Computed values

According to PBEsol, Ga5P4Sb (space group I-4m2) has an electron effective mass of 0.14 m_e.
According to PBEsol, ordered Mg0.5Cd0.5S0.5Te0.25Se0.25 (space group #6) has an electron effective mass of 0.17 m_e.
At the r²SCAN level, ordered Sn0.25Ge0.25Si0.5O2 (space group #6) shows an electron effective mass of 0.36 m_e.
At the PBEsol level, ScNbO4 (space group #88) shows an electron effective mass of 2.01 m_e.